Computed values

The reaction O-[C4H12NSi]* + MoCl5 → O-MoCl4* + [C4H12NSi]Cl at a full inhibitor layer of bis(dimethylamino)dimethylsilane (bound by SiMe2(NMe2)2 + H* → SiC4H12N* + C2H7N; 2.0 per nm²), less one molecule per cell, on amorphous MoO<sub>3</sub> with 4.1 OH/nm² (model of the native oxide on Mo) (1.46 nm² cell) was studied in r2SCAN+rVV10 (remark: not checked against measurements; an unconfirmed saddle; one patch of a glass that a learned potential made), where its apparent barrier (transition state vs. separated reactants) equals 0.25 eV and its reaction barrier from the adsorbed state equals 1.69 eV. The reaction O-H* + TiI4 → O-TiI3* + HI at a full inhibitor layer of (dimethylamino)trimethylsilane (bound by SiMe3(NMe2) + H* → SiC3H9* + C2H7N; 0.7 per nm²) on amorphous SiO<sub>2</sub> with a methylated surface, used as a model of SiOCH, having 2.8 Si-CH<sub>3</sub> and 1.4 OH per square nanometer (1.45 nm² cell) was studied in ωB97M-V//r2SCAN+rVV10 (remark: not checked against measurements; one patch of a glass that a learned potential made; the slab may have a lower form), where its apparent barrier (transition state vs. separated reactants) equals 0.45 eV, its reaction barrier from the adsorbed state equals 1.17 eV, its shift of the transition-state energy by the inhibitor, inhibited less uninhibited surface, each at its best site equals 0.53 eV, its reaction energy with the products still adsorbed, referenced to the separated reactants equals -0.35 eV and its reaction energy from the separated reactants to the separated products equals 0.10 eV.